Calculated properties

Calculations on the LaRu₂(100) [Fd3̄m]/barium titanate (100) [Amm2] interface with r2SCAN+rVV10 yield a shortest distance across of 2.30 Å and an interface dipole of -0.44 eV.